DFT results

We ran r2SCAN meta-GGA on an In atom (neighbours O at 2.09, 2.12, 2.21 and 2.23 Å; H at 1.74 Å; nearest metal Zn at 3.28 Å; 1.74 Å from the defect) at interstitial H (charge -1; as H on metal; nearest metals In at 1.7 Å, Zn at 2.3 Å, Ga at 3.0 Å, In at 3.4 Å and In at 3.4 Å) in amorphous In-Ga-Zn oxide (In:Ga:Zn = 2:1:1) (remark: such values missed their lab check, which had only other elements; a learned potential made the glass; usually not the lowest form at this charge) and found that its ¹¹⁵In quadrupole coupling C_Q (eQV_zz/h) is -337 MHz and its asymmetry ηQ of the quadrupole coupling tensor is 0.64.
We ran HSE06 on r2SCAN geometries on an In atom (bonded to 6 O; 3.77 Å from the defect) at an O vacancy holding two H (charge +2; as one H on metal and a hydroxyl; the missing O was bonded to 2 In, 1 Ga and 1 Zn; nearest metals Zn at 1.9 Å, In at 2.2 Å, Ga at 2.4 Å, In at 2.6 Å and Zn at 3.2 Å) in amorphous 2:1:2 indium-gallium-zinc oxide (remark: such values missed their lab check, which had only other elements; a learned potential made the glass; the sign means little, as η is near 1) and found that its ¹¹⁵In quadrupole coupling C_Q (eQV_zz/h) is -297 MHz.
When an In atom (bonded to 5 O; to 6 O without the defect; 3.25 Å from the defect) at interstitial H (charge -1; as H on metal; nearest metals In at 1.9 Å, In at 1.9 Å, In at 2.8 Å, Zn at 3.0 Å and Zn at 3.2 Å) in amorphous 5:1:6 indium-gallium-zinc oxide is calculated with r2SCAN meta-GGA (remark: such values missed their lab check, which had only other elements; a learned potential made the glass; usually not the lowest form at this charge), the ¹¹⁵In quadrupole coupling C_Q (eQV_zz/h) is -340 MHz and the asymmetry ηQ of the quadrupole coupling tensor is 0.85.
When an In atom (bonded to 5 O at 2.05 to 2.27 Å) in melt-quenched amorphous InGaZnO4 (quench rate 270 K/ps) (defect-free, quenched sample 7) is calculated with LAK on r2SCAN geometries (remark: such values missed their lab check, which had only other elements; a learned potential made the glass), the ¹¹⁵In quadrupole coupling C_Q (eQV_zz/h) is -190 MHz.